DFT results

- Sn2WMoS8 in P3m1, -1% uniaxial strain along [1-100]: HSE06+D3(BJ) calculated band gap E_g 0.3 eV
- Cd2InTaO6 (cadmium indium tantalum oxide) in R3, rhombohedral: r²SCAN-L calculated band gap E_g 2.4 eV